Within r²SCAN+rVV10, the band of the P-P stretch of PH2 bonded to P (one mode per cell) at the reacting site after the step PH3(g) + H* → PH2* + H2(g) (at a surface P atom; with one H on each dimer) on H-covered In0.5Ga0.5P(001)-2×2 (1.3 nm² cell) (remark: the product may have lower forms) is found to have a ⟨d⟩ of the stretching bonds of 2.186 Å and a Cartesian IFC between the bonded atoms in the bond direction of 9.8 eV/Å².

An aluminum–beryllium defect pair (Al_Si–Be_Si) in 4H-SiC in P6_3mc (4H polytype, charge 0, spin 1/2, on the hexagonal site of Si and the quasi-cubic site of Si, about Cs symmetry, nucleus: Si with 4 C at 1.87 to 1.90 Å, 1.87 Å from the atom with the most spin, mean of 2 alike, the lower in isotropic coupling's size of 2 such) was studied in r²SCAN on HSE06 geometries (remark: the ground state is unsure; may be spin-contaminated), where its integrated spin magnetization in the atom's Voronoi volume equals 0.006 electrons.

Within r²SCAN on r²SCAN+rVV10 geometries, the reaction Nb-O + H2 → Nb-H + H-O of one molecule with one Nb-O bond in amorphous Nb2O5 (at one 1.88 Å bond picked for a low transition state and for a low product, with the attacked Nb bonded to 5 O, and the leaving O to 2 Nb at an angle of 99° to the bond) (remark: barely checked against measurements; a learned potential made the glass; probably about 0.2 eV too low, to judge by coupled cluster on molecules; the search is unsure in glasses with a metal; reducing the cations instead may be far more favourable; the attacked bond doesn't fully break) is found to have an energy of the transition state with respect to the separated reactants (free molecule and glass) of 1.10 eV and an E_a (from the molecule's lowest state next to the bond) of 0.50 eV.

substitutional Cu on the Al site at the RuAl(110)/Ti(0001) coincidence interface (most stable site, one solute atom per 1.26 nm², matched at 10:18 surface cells, rotated by 5.3°, Ti strained by -2.2% and -4.2%) was studied in r2SCAN (remark: an idealized interface, with no sites tried inside the Ti; a lower structure may exist; a lower, rearranged form isn't counted), where its nearest Ru neighbour distance from the Cu solute equals 2.57 Å, its nearest Ti neighbour distance from the Cu solute equals 2.64 Å, its nearest Al neighbour distance from the Cu solute equals 2.94 Å, its Hirshfeld magnetic moment of the Cu solute equals 0.00 Bohr magnetons and its copper solute atomic volume from Voronoi analysis equals 13.9 Å³.

Within LAK on r²SCAN geometries, an O atom (neighbours Ga at 1.93 Å (which has 4 O), Ga at 2.01 Å (4 O), Zn at 2.10 Å (4 O), Zn at 2.12 Å (4 O); 2.54 Å from the defect) at an O vacancy (charge +2; the missing O was bonded to 2 Ga and 1 Zn; nearest metals Ga at 2.0 Å, Ga at 2.4 Å, Zn at 2.9 Å, Ga at 3.0 Å and Zn at 3.7 Å) in a-Ga-Zn-O (cation ratio Ga:Zn = 2:1) (remark: such values missed their lab check; a learned potential made the glass; includes a lasting rearrangement of the glass) is found to have an electric quadrupole coupling constant C_Q of the O-17 nucleus of 2.37 MHz and a quadrupolar asymmetry parameter η_Q of 0.49.

Within PBEsol, antipolar o-HfO2 (Pbca) containing 6.25% Al and 6.25% Gd on a cation basis plus compensating V_O on 3.12% of the O sublattice (σ = 0, single SQS configuration, Hf28Al2Gd2O62) (remark: not checked against measurements; the polar phase is strongly distorted) is found to have an energy difference from the polar Pca2_1 phase, E − E(Pca2_1) of -10.5 meV per formula unit.

Within r²SCAN ΔSCF on r²SCAN+rVV10 geometries, a Cl atom (bonded to Si of the surface) of reacted WOCl4 (split into Cl2OW (on Co and Si), Cl (on Si) and Cl (on Co and Si)) on uncovered (111) face of CoSi2 with a terminal silicon–cobalt–silicon trilayer (0.91 nm⁻² coverage) (remark: not checked against measurements; other products may be lower) is found to have a Cl 2p3/2 BE shift (after adding the work function of the surface without adsorbates, reference: Cl attached to W in WOCl4 vapor) of -1.69 eV, a Cl 2p3/2 BE shift, initial-state part (adsorbate-free surface WF added, reference: Cl bonded to W in gas-phase WOCl4) of -0.17 eV and a Cl 2p3/2 BE shift due to final-state effects, referenced to Cl bound to W in WOCl4 vapor (WF of the adsorbate-free surface added to the BE) of -1.52 eV.

Within rev-vdW-DF2, a CdI2-type ZnI2 bilayer with antiparallel AbC AcB stacking (site order: bottom to top, uppercase = anion) (remark: not checked against measurements; sensitive to the choice of valence shells) is found to have a vdW gap d_vdW (atomic plane to atomic plane) of 3.494 Å.

Within ωB97X-D3(BJ), the gas-phase ligand exchange GaF3 + SiCl(CH3)3 → GaClF2 + SiF(CH3)3 is found to have a length of the newly formed Ga–Cl bond in the first product of 2.09 Å, a Mayer bond index for the Ga-Cl bond formed in the first product of 1.22, a Ga Hirshfeld charge (first product) of 0.72 e, a distance between the newly bonded Si and F atoms in the second product of 1.62 Å, a MBO of the newly formed Si–F bond in product 2 of 1.07 and a Hirshfeld charge on Si in the second product of 0.45 e.

A surface Cu atom (bonded to 9 Cu, and to Si of the adsorbate; level with the adsorbate-free surface's top heavy atom; one of 2 alike) beside reacted SiH3(OH) (split into H3OSi (on Cu) and H (on Cu)) on bare Cu(111) (coverage 1.14 per nm²) was studied in RPBE ΔSCF on r²SCAN+rVV10 geometries (remark: its lab check passed, but had no case like this; other products may be lower), where its binding energy of the Cu 2p3/2 photoemission line (zero at the Fermi level, calibrated using one measured line) equals 932.86 eV and its XPS chemical shift of Cu 2p3/2 from the substrate component equals 0.05 eV.

Carbon on the oxygen site in monoclinic ZrO2 (O sublattice position coordinated by 3 Zr atoms, mean separation 2.09 Å, total spin magnetization 2 μB (charge state +2), 1 μB (charge state +1), metastable state of the +1 defect) was studied in HISS (remark: one charge is never the lowest (negative U); the spin is unsure; such values missed their lab check), where its vertical PL energy, conduction band electron captured by the defect at q = +2 equals 1.37 eV and its vertical optical transition energy for electron ionization at q = +1 equals 3.65 eV.

Within HSE06 on r²SCAN geometries, an In atom (bonded to 5 O; to 6 O without the defect; 3.86 Å from the defect) at an O vacancy holding one H (charge -1; as H on metal; the missing O was bonded to 4 In; nearest metals In at 2.1 Å, In at 2.1 Å, In at 2.5 Å, In at 2.6 Å and In at 2.8 Å) in a-In–Ga–Zn–O with cation ratio In:Ga:Zn = 3:1:1 (remark: such values missed their lab check, which had only other elements; a learned potential made the glass; it may ionize in a larger cell; metals trap two of the electrons, and in HSE06 such forms are almost never as stable as charge +1; the sign means little, as η is near 1) is found to have a ¹¹⁵In NQCC (C_Q) of -205 MHz.

Within HSE06 ΔSCF on r²SCAN geometries, an In atom (neighbours O at 2.03, 2.09 and 2.10 Å; H at 1.72 Å; nearest metal In at 3.16 Å; 1.72 Å from the defect) at an O vacancy holding two H (charge 0; as two H on metals; the missing O was bonded to 2 In and 1 Ga; nearest metals Ga at 1.8 Å, In at 2.1 Å, In at 2.5 Å, Ga at 3.0 Å and Zn at 3.0 Å) in amorphous In-Ga-Zn oxide (In:Ga:Zn = 2:3:1) (remark: not checked against measurements; a learned potential made the glass) is found to have an In 3d BE shift vs. mean In BE of the defect-free film of 0.22 eV.

Within HSE06-D3(BJ)//r²SCAN+rVV10 with a ωB97M-V cluster correction, the reaction O-Zr(NEtMe)3* + H2O + H2O → O-Zr(NEtMe)2(OH)* + HNEtMe + H2O (co-reactant's ligand exchange; following O-H* + Zr(NEtMe)4 → O-Zr(NEtMe)3* + HNEtMe; the grafted Zr is bonded to one O and one OH of the surface) on α-cristobalite SiO2(101) slab with 4.9 single Si–OH groups per square nanometer of surface (in-plane supercell area of 1.63 nm²) (remark: not checked against measurements) is found to have a co-adsorption energy of both molecules before reaction, negative if bound of -1.23 eV.

Within r²SCAN ΔSCF on r²SCAN+rVV10 geometries, an F atom (bonded to Si of the surface; F-surface Si 1.57 Å) of the adsorbed product of the step WF5* → WF4* + F* (earlier: WF6 dissociates at its bond to F) on β-Si3N4 (0001) surface without adsorbates (0.67 nm⁻² coverage) (remark: not checked against measurements; the surface is metastable, as it has a lower form; the product may have lower forms) is found to have a F 1s XPS chemical shift referenced to the F atom bonded to W in the free WF6 molecule of -2.54 eV, an initial-state component of the F 1s binding energy shift with respect to F bound to W in gaseous WF6 of -2.12 eV and a core-hole screening part of the F 1s CLS relative to F bonded to W in an isolated WF6 molecule of -0.42 eV.

Within r2SCAN, an In atom (bonded to 5 O; 2.64 Å from the defect) at interstitial H (charge +1; as a hydroxyl; nearest metals Zn at 2.4 Å, In at 2.6 Å, Zn at 2.7 Å, In at 2.7 Å and In at 2.8 Å) in a-In-Zn-O (cation ratio In:Zn = 5:1) (remark: such values missed their lab check, which had only other elements; a learned potential made the glass) is found to have a ¹¹⁵In NQCC (C_Q) of -210 MHz and a quadrupolar asymmetry parameter η_Q of 0.60.